DFT results

KLiAg6Se4 [Cm] was studied in DFT-PBE (remark: doubtful: it includes the strain energy of another functional's geometry), where its formation energy referenced to the C2/m phases of KAg3Se2 and LiAg3Se2 equals 20.79 meV per atom.